Task: estimate the DFT (r2SCAN) result for InRu3Y4 (P4/mmm, no. 123).
Answer: shear modulus 42.1 GPa, Young's modulus 111 GPa, Poisson ratio 0.32, density 7.58 g/cm³, hydrostatic bulk modulus 102 GPa and universal anisotropy index 0.05

Q: What does DFT (r2SCAN) give for Ir5Co (P-62m, no. 189)?
A: The shear modulus is 156 GPa, the Young's modulus is 406 GPa, the Poisson ratio is 0.30, the density is 20.5 g/cm³, the hydrostatic bulk modulus is 339 GPa and the universal anisotropy index is 0.17.

Task: estimate the DFT (r2SCAN) result for Au3RuHf2 (P4mm, no. 99).
Answer: shear modulus 66.2 GPa, Young's modulus 177 GPa, Poisson ratio 0.34, density 16.3 g/cm³, hydrostatic bulk modulus 181 GPa and universal anisotropy index 1.6

Task: estimate the DFT (r2SCAN) result for InRuLa4 (F-43m, no. 216).
Answer: shear modulus 18.3 GPa, Young's modulus 49.1 GPa, Poisson ratio 0.34, density 7.11 g/cm³, hydrostatic bulk modulus 51.3 GPa and universal anisotropy index 0.00